Simulation summary

Compound  Symmetry  Functional  Cell volume per atom [Å³ per atom]
Pd₂CuSn  Pmma  r²SCAN  15.4